Computed values

At the DFT-HSE06 level, a neutral Te vacancy (site 1 of 2) in ordered CdS0.25Se0.25Te0.5 (P3m1) (simulation box of 32 atoms) shows a calculated largest energy gap near the Fermi level of 1.288 eV and a calculated HOMO-LUMO gap of 1.288 eV.